Task: estimate the r²SCAN+rVV10 with HSE06 band edges result for P2₁/c Ca₃WO₆(101̄)/P4̄m2 AlInAs₂(112) [zincblende (110)].
Answer: VBM of Ca₃WO₆ relative to AlInAs₂ -3.18 eV and CBM of Ca₃WO₆ relative to AlInAs₂ 0.0457 eV